HSE06 hybrid DFT gives a Pb_Mg center in B1 magnesium monoxide (charge-neutral) an on-site force constant of Pb (in any direction) of 16.2 eV/Å².

r2SCAN meta-GGA gives Pb on Ge's site in diamond-cubic Ge [Fd-3m] (neutral) an on-site force constant of Pb (in any direction) of 10.8 eV/Å².